Simulation summary

compound, space group, system, theory, result
hexagonal Li3La2As3, No. 193, (11-21) surface plane, r2SCAN, adsorption energy of whole NH3 in r2SCAN -0.89 eV
triclinic Bi2Sc3SbO12, No. 2, -, r2SCAN+rVV10, volume 12 Å³ per atom
tetragonal Ti3VReNiO, No. 109, -, r2SCAN, density 8.23 g/cm³; energy above competing phases 70 meV/atom; cohesive energy 5.88 eV/atom; states at Fermi level 0.59 per eV per atom
trigonal CuNi3Te8, No. 164, -, r2SCAN+rVV10, volume 23 Å³ per atom
monoclinic HfW3Cl10, No. 12, S substitutional on Cl, "the study of a defect (r2SCAN+rVV10, against HSE06's band edges)", "defect's formation energy in mid-gap, under the growth that favours it 0.36 eV"
orthorhombic Mg2BeTe3, No. 36, carriers: holes, "HSE06 with spin-orbit coupling where it matters, at 300 K", density-of-states mass of the holes in HSE06 0.97 mₑ
rhombohedral Sr11O10S, No. 166, -, r2SCAN, formation energy -2.9 eV per atom
orthorhombic RbVN2, No. 61, -, r2SCAN+rVV10, shear modulus 40 GPa; Young's modulus 99 GPa
rhombohedral MoB4, No. 166, -, LDA, volume 8 Å³ per atom
triclinic Zr18V2O41, No. 2, -, r2SCAN+U, magnetic moment 0.0 μB per atom
orthorhombic Mg2NiB6, No. 55, -, HSE06, calculated band gap 0.0 eV
rhombohedral La3InO6, No. 148, (12-32) surface plane, r2SCAN, surface energy 1.0 J/m²
orthorhombic LaIrS3, No. 62, -, r2SCAN, magnetic moment 0.0 μB per atom
tetragonal Hg3ZnSe4, No. 121, -, r2SCAN+rVV10, formation energy -0.4 eV per atom
YSbO3, P21/c, -, r2SCAN, formation energy -2.6 eV per atom
Y2GaAlO6, P21/c, -, r2SCAN, "electronic permittivity 3.99; lowest optical vibration at Γ 122 cm⁻¹; highest vibration at Γ, with the longitudinal shift 718 cm⁻¹"